DFT results

MnCo2Sn (P4/mmm) was studied in r2SCAN+SOC, where its density of states within about 0.4 eV of the Fermi level equals 0.696 states/eV per atom, its largest spin moment on one atom equals 3.423 μB and its largest orbital moment on one atom, in size equals 0.024 μB. Experimentally, MnCo2Sn (L2_1, Fm-3m) has an ordered moment of 4 μB (for Mn).